First-principles data

At the DFT-r2SCAN level, BiTaO4 (space group Cm, #8) shows an energy offset between the first and second valence bands of 0.37 eV.

At the DFT-r2SCAN level, CaNiSn (space group Pnma, #62) shows an unscreened plasma frequency of 3.69 eV, a root mean square (RMS) electron velocity on the Fermi surface of 4.47 ×10⁵ m/s, a ρ_0λ product of 17.4 ×10⁻¹⁶ Ω m², a plasma frequency along the direction where it is lowest of 3.13 eV, a highest plasma frequency ω_p in any direction of 4.17 eV and a best-axis ρλ of 14.3 ×10⁻¹⁶ Ω m².

According to r²SCAN+rVV10, AuUI6 (space group C2/m, #12) has a magnetic moment per atom of 0.12 Bohr magnetons per atom.

At the DFT-r2SCAN level, Sr6PtAg5 (space group Cmmm, #65) shows an atomic volume of 28.5 Å³/atom.

At the DFT-r2SCAN level, LaAgAl (space group C2/m, #12) shows an unscreened plasma frequency of 3.27 eV, a root mean square (RMS) electron velocity on the Fermi surface of 3.89 ×10⁵ m/s, a ρ_0λ product of 19.3 ×10⁻¹⁶ Ω m², a plasma frequency along the direction where it is lowest of 2.56 eV, a highest plasma frequency ω_p in any direction of 3.70 eV and a best-axis ρλ of 14.8 ×10⁻¹⁶ Ω m².

At the DFT-r2SCAN level, Sr6PtAu5 (space group Cmmm) shows an elastic constant C44 of 20.3 GPa, an elastic constant C55 of 20.1 GPa and an elastic constant C66 of 21.4 GPa.

At the DFT-r2SCAN level, Ba2Au4Sn3Sb (space group P-4m2, #115) shows an electric field gradient (EFG) V_zz at barium nuclei of 1.91 ×10²¹ V/m², a η of the EFG at Ba of 0.62, an absolute value of the nuclear quadrupole coupling constant of barium of 10.9 MHz, a Ba NQR frequency ν_NQR (highest line) of 5.79 MHz, an electric field gradient (EFG) V_zz at antimony nuclei of -16.0 ×10²¹ V/m² and a η of the EFG at Sb of 0.00.

According to DFT-r2SCAN, Mg8Pt4B (space group Fd-3m, #227) has a K_0 of 93 GPa.